Formula  Symmetry  Case  Method  Result
TaSi<sub>3</sub>C<sub>4</sub>  Cm, monoclinic  +1.5% biaxial strain in (100), no Poisson relaxation  DFT (PBE)  mean nearest-neighbour (NN) spacing 1.802 Å; d<sub>min</sub>(Ta–first shell) 2.179 Å; largest Ta–ligand distance in the first coordination shell 2.741 Å
Zr<sub>2</sub>S<sub>3</sub>Se  R3m, rhombohedral  with the lattice vectors of Mo<sub>2</sub>S<sub>3</sub>Se  PBE+D3(BJ)  mean nearest-neighbour (NN) spacing 2.513 Å; ⟨d⟩ from the Zr site to its 6 NNs 2.532 Å
MgCd<sub>5</sub>S<sub>6</sub>  P3m1, trigonal  with the lattice vectors of MgCd<sub>5</sub>Se<sub>6</sub>  DFT (PBEsol)  mean nearest-neighbour (NN) spacing 2.616 Å; ⟨d⟩ from the S site to its 4 NNs 2.624 Å
Ba<sub>2</sub>Zr<sub>2</sub>Ge<sub>3</sub>O<sub>12</sub>  R-3, rhombohedral  with the lattice vectors of Ba<sub>2</sub>Zr<sub>2</sub>Ti<sub>3</sub>O<sub>12</sub>  DFT (PBEsol)  mean nearest-neighbour (NN) spacing 1.986 Å; average distance from the Ge site to its first coordination shell 1.897 Å
TaMoSe<sub>4</sub>  P-6m2, hexagonal  +2.4% strain along the [1-100] axis, no transverse cell relaxation  PBE+D3(BJ)  mean nearest-neighbour (NN) spacing 2.564 Å; d<sub>min</sub>(Se–first shell) 2.545 Å; largest Se–ligand distance in the first coordination shell 2.599 Å
WSnS4  -  sheet  DFT (PBEsol)  mean nearest-neighbour (NN) spacing 2.427 Å; thickness d from the bottommost to the topmost atom 2.846 Å; unit-cell edge length a 3.419 Å; unit cell dimension b 6.486 Å; ⟨d⟩ from the W site to its 6 NNs 2.409 Å
ScGaN<sub>2</sub>  P4/mmm, tetragonal  with the lattice vectors of ScInN<sub>2</sub>  DFT (PBE)  mean nearest-neighbour (NN) spacing 2.302 Å; ⟨d⟩ from the Ga site to its 6 NNs 2.311 Å
HfPtS<sub>2</sub>Se<sub>2</sub>  C2/m, monoclinic  with the lattice vectors of TiPtS<sub>2</sub>Se<sub>2</sub>  PBE+D3(BJ)  mean nearest-neighbour (NN) spacing 2.472 Å; ⟨d⟩ from the Hf site to its 6 NNs 2.556 Å
Ni<sub>2</sub>AgCuAl<sub>2</sub>  Amm2, orthorhombic  with the lattice vectors of Ni<sub>2</sub>AgCuIn<sub>2</sub>  DFT (PBEsol)  mean nearest-neighbour (NN) spacing 2.515 Å; average distance from the Al site to its first coordination shell 2.656 Å
SnGeSi<sub>4</sub>  Imm2, orthorhombic  +1.5% biaxial strain in (001), no Poisson relaxation  DFT (PBEsol)  mean nearest-neighbour (NN) spacing 2.446 Å; d<sub>min</sub>(Ge–first shell) 2.439 Å; largest Ge–ligand distance in the first coordination shell 2.446 Å
TaRuAlCo  Pmmm  on the lattice of TaRuIrCo  DFT (PBEsol)  mean nearest-neighbour (NN) spacing 2.663 Å; ⟨d⟩ from the Al site to its 12 NNs 2.677 Å
Y<sub>2</sub>Sb<sub>4</sub>Te<sub>9</sub>  -  two-dimensional crystal, with the lattice vectors of Bi<sub>2</sub>Sb<sub>4</sub>Te<sub>9</sub>  DFT (PBEsol)  mean nearest-neighbour (NN) spacing 2.977 Å; thickness d from the bottommost to the topmost atom 7.338 Å; ⟨d⟩ from the Y site to its 6 NNs 3.061 Å